Compound; Space group; System; Method; Remark; Result
(001) monoclinic Mo4Nb3 surface; C2/m; 21.3 Å film; r2SCAN+rVV10; -; electronic density of states near the Fermi level (within about 0.2 eV) 0.687 states/eV per atom
orthorhombic NiPdGeSi; Pmn21; -; GGA-PBE; -; electronic density of states near the Fermi level (within about 0.2 eV) 0.297 states/eV per atom
orthorhombic Sr2CuO3 (distrontium cuprate); Immm; (001) surface, 6.3 Å film; optB86b-vdW; doubtful; electronic density of states near the Fermi level (within about 0.2 eV) 0.112 states/eV per atom
(110) tetragonal Ru2TaTi surface; P4/mmm; 4.4 Å film; GGA-PBE; -; electronic density of states near the Fermi level (within about 0.2 eV) 0.794 states/eV per atom
orthorhombic NbScSiGe; Pmc21; -; GGA-PBEsol; -; electronic density of states near the Fermi level (within about 0.2 eV) 0.258 states/eV per atom
(110) tetragonal ZnPdTi2 surface; P4mm; 9.0 Å film; GGA-PBEsol; -; electronic density of states near the Fermi level (within about 0.2 eV) 0.809 states/eV per atom
CSi3; R3m; -; GGA-PBEsol; -; "electronic density of states near the Fermi level (within about 0.2 eV) 0.230 states/eV per atom; Fermi-surface average of v_F 8.261 10⁵ m/s"
RuCuAl4; I422; (100) surface, 11.9 Å film; GGA-PBEsol; -; electronic density of states near the Fermi level (within about 0.2 eV) 0.514 states/eV per atom
hexagonal AlRh3; P63/mmc; -; r²SCAN; -; electronic density of states near the Fermi level (within about 0.2 eV) 0.735 states/eV per atom
rhombohedral Al4CuPt; R-3m; -; GGA-PBEsol; -; electronic density of states near the Fermi level (within about 0.2 eV) 0.345 states/eV per atom
Na2Au2PbGe; Cm; (010) surface, 6.9 Å film; GGA-PBE; -; electronic density of states near the Fermi level (within about 0.2 eV) 0.410 states/eV per atom
Rh (rhodium metal); -; (110) surface, 4.0 Å film; GGA-PBEsol; -; electronic density of states near the Fermi level (within about 0.2 eV) 2.116 states/eV per atom